tetragonal SrLaMgIn (P4mm, #99) | r²SCAN | 5p-projected electron count per In site in the occupied bands: 2.5 | occupied In 5p band center relative to the Fermi level: -1.28 eV
monoclinic Sc₅Ir₂ (C2/c, #15) | r²SCAN | resistivity–mean free path product along the worst axis: 61.7 ×10⁻¹⁶ Ω m²
LiTh2Ir4Si3 (P-4m2) | r²SCAN | resistivity–mean free path product along the worst axis: 21.8 ×10⁻¹⁶ Ω m²
tetragonal TaRhPd₂ (P4/mmm, #123) | r²SCAN | ε2^inter(3 eV): 33 | ε2^inter(5 eV): 8.8
monoclinic RbHoSnTe₃ (P2₁/m, #11) | r²SCAN+rVV10 | Sn–Te nearest-neighbor distance: 2.84 Å | Ho–Te nearest-neighbor distance: 3.02 Å | Rb–Te nearest-neighbor distance: 3.61 Å
triclinic AgMoF₆ (P1̄, #2) | HSE | max. abs. magnetic moment per Mo atom (within atomic spheres): 0.53 Bohr magnetons
SrMgV(PO4)2 (P-1) | r²SCAN+U | electron effective mass at 23° from the a axis: 0.46 mₑ | effective mass of electrons at an angle of 6° to [111]: 0.53 mₑ | effective mass of electrons at an angle of 11° to [011̄]: 0.54 mₑ
rhombohedral Na₂TlFeF₆ (R3, #146) | r²SCAN+U | heat of formation: -2.65 eV/atom
orthorhombic RhPd₅ (Cmmm, #65) | r²SCAN | EFG tensor eigenvalue Vzz for Rh: -0.77 ×10²¹ V/m² | Rh quadrupolar asymmetry parameter ηQ: 0.02
tetragonal HfTi₃Pd₂ (P4mm, #99) | r²SCAN | mean Bader charge on hafnium atoms: 0.46 e | mean Bader charge on titanium atoms: 0.88 e | mean Bader charge on palladium atoms: -1.48 e
MoIrPt2 (Pmm2) | r²SCAN | ε1 at 633 nm: -3.1 | imaginary dielectric function ε2(633 nm): 47
orthorhombic Y₃RhPt₂In₂Sn (Amm2, #38) | r²SCAN | EFG tensor eigenvalue Vzz for Rh: 6.96 ×10²¹ V/m² | Rh quadrupolar asymmetry parameter ηQ: 0.01 | EFG tensor eigenvalue Vzz for In: 2.81 ×10²¹ V/m² | In quadrupolar asymmetry parameter ηQ: 0.96 | magnitude of e²qQ/h at the In site: 52.5 MHz | frequency of the uppermost In NQR line: 8.06 MHz
C10H9BrN4OS (P-1) | r²SCAN+rVV10 | H–O nearest-neighbor distance: 0.99 Å | H–N nearest-neighbor distance: 1.03 Å | C–H nearest-neighbor distance: 1.08 Å | C–N nearest-neighbor distance: 1.30 Å | C–O nearest-neighbor distance: 1.34 Å | NN C–C separation: 1.37 Å
Ac(CN2)Br (P21/m) | r²SCAN | magnitude of e²qQ/h at the Br site: 53.3 MHz | frequency of the uppermost Br NQR line: 28.9 MHz
KTbCr2O8 (P212121) | r²SCAN (remark: 4f levels left out) | ΔE_hull: 0.0 meV/atom | mass density: 4.04 g/cm³
LaAu5Si2 (Immm) | r²SCAN | volume: 19.4 Å³ per atom
tetragonal SrCa₂AsCl₃ (P4/mmm, #123) | r²SCAN+rVV10 | in-plane electron effective mass m*ab: 0.51 mₑ | electron effective mass along c: 0.66 mₑ
triclinic Ag₃Ru(NH₃)₆(CN)₆·2H₂O (P1̄, #2) | r²SCAN+rVV10 | heat of formation: -0.20 eV/atom
ScZrNiCu (Amm2) | r²SCAN | 3d-projected electron count per Cu site in the occupied bands: 9.6 | occupied Cu 3d band center relative to the Fermi level: -3.71 eV
tetragonal NdNi₂Sb₂ (P4/nmm, #129) | r²SCAN | R(450 nm): 46 % | R(550 nm): 51 % | R(633 nm): 53 % | R(650 nm): 53 %
AgB2AsO6 (C2/c) | r²SCAN+rVV10 | hole mass parallel to the c-axis: 3.7 mₑ
monoclinic Ba₃EuPa₂O₉ (C2, #5) | r²SCAN | EFG tensor eigenvalue Vzz for Eu: -7.47 ×10²¹ V/m² | Eu quadrupolar asymmetry parameter ηQ: 0.83 | magnitude of e²qQ/h at the Eu site: 163 MHz | frequency of the uppermost Eu NQR line: 44.3 MHz
LaTiP2 (R-3m) | r²SCAN | R(450 nm): 44 % | R(550 nm): 42 % | R(633 nm): 41 % | R(650 nm): 41 %
tetragonal Hf₄IrAs (P4/mcc, #124) | r²SCAN | EFG tensor eigenvalue Vzz for Hf: 10.8 ×10²¹ V/m² | Hf quadrupolar asymmetry parameter ηQ: 0.52 | magnitude of e²qQ/h at the Hf site: 877 MHz | frequency of the uppermost Hf NQR line: 183 MHz | EFG tensor eigenvalue Vzz for As: 15.9 ×10²¹ V/m² | As quadrupolar asymmetry parameter ηQ: 0.00